Simulation summary

hexagonal YAuPb [P63/mmc, hexagonal] was studied in hybrid DFT (HSE06), where its density of states N(E) averaged over approximately E_F ± 0.2 eV equals 0.368 states/eV per atom, its G_H equals 33.72 GPa, its Young's modulus (Voigt–Reuss–Hill average) equals 87.89 GPa, its elastic tensor component C11 equals 146.9 GPa, its elastic tensor component C12 equals 81.29 GPa and its elastic tensor component C13 equals 43.08 GPa.
Within DFT-PBEsol, orthorhombic Ni3Cu2Ga [Cmmm, orthorhombic] (+2% uniaxial strain along [001]) is found to have a density of states N(E) averaged over approximately E_F ± 0.2 eV of 0.585 states/eV per atom, a strain energy of 0.987 meV per atom and a uniaxial stress σ (positive in tension) of 1.442 GPa.
Within TM, orthorhombic BaSrMg2In6 [C222, orthorhombic] (-4.5% biaxial strain in the (001) plane, other dimensions held) is found to have a density of states N(E) averaged over approximately E_F ± 0.2 eV of 0.304 states/eV per atom.
monoclinic Co3AuNi4 [Cm, monoclinic] was studied in HISS, where its density of states N(E) averaged over approximately E_F ± 0.2 eV equals 0.255 states/eV per atom, its DOS spin polarization near E_F equals -25.40 % and its maximum atom-resolved spin moment equals 2.243 Bohr magnetons.